Simulation summary

[PET-OMat-S (machine-learned potential)] W2HfTiO8 in Cmm2 (remark: doubtful: it relaxed to a cell whose proportions differ from the given one's by over 8%): volume = 12.1 Å³/atom
[DFT-LDA] cubic perovskite cesium calcium fluoride, neutral cesium vacancy, 35-atom supercell: net spin moment of the cell = 1 μB, largest spin moment on one atom = 0.057 μB
[DFT (PBE)] ordered Sn₀.₂₅Si₀.₇₅(112̄0) surface in P3m1, H-passivated thin film, t = 10.0 Å: calculated band gap = 1.17 eV
[PET-OMat-S (machine-learned potential)] Nb3MoCo2 in Fmm2, (110) surface, 6.4 Å film: surface energy = 2.52 J/m2
[PET-OMat-S (machine-learned potential)] W₃GeSi₅ in Fmm2: shear modulus (Hill average) = 151.4 GPa, Young's modulus (Hill average) = 365.2 GPa
[DFT (PBEsol)] MAX-phase AlTi₂N, neutral aluminum-on-nitrogen antisite defect, pure-element reservoirs, 32-atom supercell: formation energy = 8.89 eV
[r2SCAN+rVV10] CsCl-type AgSc(110) surface, film thickness 4.9 Å (remark: doubtful: it includes the strain energy of another functional's geometry): surface energy = 1.38 J/m2
[PET-MAD-S 1.6 (machine-learned potential)] GeSi₂N₄ in P2₁/m: volume = 11.0 Å³/atom